Simulation summary

* Cu3K2CsC6 in C2/m: vdW-DF electron band mass 0.55 m_e
* 2H-WS2 in P63/mmc, shear strain of +3.6% between the [11-20] and [1-100] directions: MVS (remark: doubtful) electron band mass 0.56 m_e
* Cd3STe2 in Imm2, at the lattice parameters of Hg3STe2: PBEsol electron band mass 0.06 m_e
* Pb2KCsAs2 in P3m1: r2SCAN (remark: doubtful) electron band mass 0.49 m_e
* C2H6Zn in P21/c: r2SCAN+D3(BJ) electron band mass 0.85 m_e
* HgCd3Zn4Te8 in R3m, +2.4% shear strain between [0001] and [1-100]: AK13 electron band mass 0.15 m_e
* CTe2 in Pa-3: LDA electron band mass 1.22 m_e
* KBaBi in F-43m: HSE06 electron band mass 0.19 m_e
* GaScY2N4 in Pmmm: r2SCAN+rVV10 electron band mass 0.23 m_e
* Tl4SrBaTe4 in P2/m: HSE06 electron band mass 0.40 m_e
* NaSbO3 in Cmcm: optB88-vdW electron band mass 0.46 m_e
* RhLuH6 in R-3m: MS0 electron band mass 0.54 m_e
* NbLi3S3Se in R3m: PBEsol electron band mass 1.76 m_e
* CN in Pnnm, pressure: 16 GPa: PBEsol (remark: doubtful: the k-points may have missed a band edge, or a crossing of bands) electron band mass 1.01 m_e
* Hf2AgN3 in P-3m1, at the lattice parameters of NaHf2N3: r2SCAN electron band mass 0.62 m_e
* cubic CaSiO3 perovskite, (001) biaxial strain, ε = -0.75%: HSE06 electron band mass 0.38 m_e